Computed values

gas-phase dissociative ionization e⁻ + In(NMe2)2 → In(NMe2)⁺ + NMe2 + 2 e⁻ by CCSD(T)//ωB97X-D3(BJ) (remark: not checked against measurements) → thermodynamic threshold energy at 0 K 7.60 eV
gas-phase dissociative ionization e⁻ + n-C3F7 → C2F5 + CF2⁺ + 2 e⁻, parent molecule: heptafluoropropyl radical by ωB97M-V//ωB97X-D3(BJ) (remark: not checked against measurements) → thermodynamic threshold energy at 0 K 13.61 eV
gas-phase dissociative ionization e⁻ + RuCp(allyl)(CO) → Ru(allyl)(CO)⁺ + Cp + 2 e⁻ by r2SCAN-D4//ωB97X-D3(BJ) (remark: not checked against measurements) → thermodynamic threshold energy at 0 K 11.17 eV
the gas-phase ion-pair formation e⁻ + Mo(PMe3)2 → Mo(PMe3)⁻ + PMe3⁺ + e⁻ by B2GP-PLYP-D3(BJ)//ωB97X-D3(BJ) (remark: not checked against measurements; spin-contaminated; an electronic state is unsure) → thermodynamic threshold energy at 0 K 8.90 eV